one W dopant at a first-layer Ti lattice site of the Ti(0001) slab was studied in rev-vdW-DF2 (remark: this method missed its lab check on pure metals; magnetic, but relaxed without spin), where its substitution energy (W taken from solid W, Ti returned to solid Ti) equals 0.64 eV.
Within HSE06 on r²SCAN geometries, an O atom (neighbours Zn at 2.06 Å (which has 4 O), In at 2.09 Å (6 O), In at 2.12 Å (5 O); 2.38 Å from the defect) at interstitial H (charge 0; as H on metal; nearest metals Zn at 1.7 Å, Zn at 1.9 Å, Zn at 2.7 Å, In at 3.0 Å and Zn at 3.1 Å) in amorphous indium gallium zinc oxide with an atomic ratio of In:Ga:Zn = 3:1:2 (remark: a learned potential made the glass; the structure isn't a minimum in HSE06; this form is never the stable one in HSE06) is found to have an isotropic ¹⁷O hyperfine coupling of -51.0 MHz, a principal ¹⁷O hyperfine value (smallest in size) of -29.0 MHz, a principal ¹⁷O hyperfine value (middle in size) of -30.0 MHz and a principal ¹⁷O hyperfine value (largest in size) of -95.0 MHz.
Within LDA, tetragonal (P42/nmc) Hf0.5Zr0.5O2 with Y on 12.5% of the cation sites and Ta on 12.5% of the cation sites (stress-free, one quasi-random Hf12Zr12Y4Ta4O64 cell) (remark: not checked against measurements) is found to have a mean optical permittivity of 5.35.
H-adsorbed InP(110) (θ = 5.4 H/nm², initially adsorbate-free surface) (1.47 nm² cell) was studied in HSE06//r²SCAN+rVV10 (remark: r2SCAN+rVV10 missed its lab check on level shifts), where its highest occupied level of the slab's upper half (relative to vacuum) equals -5.22 eV and its lowest unoccupied level of the slab's upper half (relative to vacuum) equals -3.36 eV.
zirconium germanide (ZrGe₂) (Cmcm, No. 63) (r2SCAN structure, axes c < a < b) was studied in r²SCAN + Boltzmann transport with a constant mean free path (remark: this method missed its lab check; so anisotropic that a polycrystal's value can lie far from the mean), where its apparent carrier density from the size of the mean Hall coefficient at 295 K equals 0.272 ×10²² cm⁻³ and its Hall mobility at 295 K per nm of mean free path equals 9.16 cm²/(V s).
A Zn atom (bonded to 3 O and 1 H; to 4 O without the defect; 1.65 Å from the defect) at an O vacancy holding one H (charge -1; as H on metal; the missing O was bonded to 3 In and 1 Zn; nearest metals Zn at 1.6 Å, In at 2.0 Å, In at 2.3 Å, In at 2.5 Å and Ga at 3.6 Å) in non-crystalline InGaZnO₄ was studied in r2SCAN (remark: such values missed their lab check; a learned potential made the glass; metals trap two of the electrons, and in HSE06 such forms are almost never as stable as charge +1), where its quadrupole coupling C_Q of ⁶⁷Zn equals 11.1 MHz and its field-gradient asymmetry η equals 0.78.
Within RPBE//rev-vdW-DF2, the reaction Mo((CH3)3CN)2(N(CH3)2)2* → Mo((CH3)3CN)(N(CH3)2)2* + (CH3)3CN* on Si-terminated tetragonal MoSi2(112) (remark: this method puts whole depositions too far uphill) is found to have a reaction energy (each species adsorbed separately) of -1.76 eV.
An In atom (bonded to 5 O; 2.97 Å from the defect) at an O vacancy holding two H (charge 0; as two H on metals; the missing O was bonded to 4 In and 1 Zn; nearest metals Zn at 1.7 Å, In at 2.4 Å, In at 2.6 Å, In at 2.7 Å and In at 2.7 Å) in amorphous In-Zn oxide (In:Zn = 5:1) was studied in r2SCAN (remark: such values missed their lab check, which had only other elements; a learned potential made the glass), where its quadrupole coupling C_Q of ¹¹⁵In equals -275 MHz and its field-gradient asymmetry η equals 0.59.
Within rev-vdW-DF2, CH₂NCH₂ on Ir(111) is found to have a net Bader charge on the adsorbate of -0.21 e, a work function change on adsorption (one adsorbate per 1.03 nm²) of -0.76 eV and a highest harmonic wavenumber of the adsorbate of 3043 cm-1.
Within r²SCAN+rVV10, Y-doped polar orthorhombic HfO₂ (Pca2₁) with Y on 6.25% of cation sites and charge-compensating vacancies on 1.56% of O sites (stress-free, one quasi-random Hf30Y2O63 cell) is found to have a mean Born effective charge of Y of 3.96 e, a mean Born effective charge of Hf of 5.17 e and a mean Born effective charge of O of -2.59 e.
Within CCSD(T)//PBE0-D3(BJ), the gas-phase reaction GaMe2(Me-amd) → GaMe2 + Me-amd (Me-amd: N,N'-dimethylacetamidinato) (remark: not checked against measurements; the program warned about an electronic state) is found to have a bond dissociation enthalpy at 298 K of 432.3 kJ/mol.
the gas-phase dissociation PbS2⁺ → PbS⁺ + S was studied in ωB97M-V//ωB97X-D3(BJ) (remark: not checked against measurements), where its dissociation energy at 0 K equals 1.06 eV.